reaction Ru(chd)(CO)3* → Ru(chd)(CO)2* + CO* on Al-terminated RuAl(100) precovered with 4.3 C2H5 per nm², 1.61 nm² cell, chd: 1,3-cyclohexadiene | harmonic transition-state theory on RPBE//rev-vdW-DF2 (remark: the saddle has no imaginary mode on a rigid slab; DFT didn't follow the whole path; may be too fast, as any rise to the separated fragments isn't counted) | log10 of the reactive sticking probability at 300 °C, assuming no blocking by the layer -43.5
monoclinic HfO₂ [#14], complex of barium substituting for hafnium and the fluorine interstitial, charge 0, spin 1/2, about C1 symmetry, nucleus: F with 3 Hf at 2.17 to 2.66 Å, 2 O at 2.27 to 2.37 Å and 1 Ba at 2.40 Å, part of the defect, 3.02 Å from the atom with the most spin | r²SCAN on HSE06 geometries (remark: a lower, rearranged state exists; in a test radical the isotropic part was over 25% off the all-electron value) | ¹⁹F isotropic hyperfine interaction A_iso -2.02 MHz | anisotropic hf coupling A_aniso of ¹⁹F (A∥ = A_iso + 2A_aniso) 1.95 MHz
Nb₄N₃ [#139], yttrium diffusion via vacancies, substituting for Nb, as a complex with a vacant Nb site | PBEsol on r²SCAN geometries (remark: not checked against measurements) | solute–vacancy binding enthalpy at 0 K (positive when the pair is bound) 0.07 eV
OH-terminated amorphous SiO₂ (4.1 OH nm⁻²), band of the bend of OH bonded to Si (the highest in wavenumber of 3 such; one mode per cell) at the reacting site before the step O-H* + SiH3(NiPr2) → O-SiH3* + HNiPr2, 1.5 nm² surface cell | DFT-PBEsol (remark: not checked against measurements; one small patch, and a learned potential made the glass) | integrated IR absorption intensity per cell, polarised along the surface normal 21 km/mol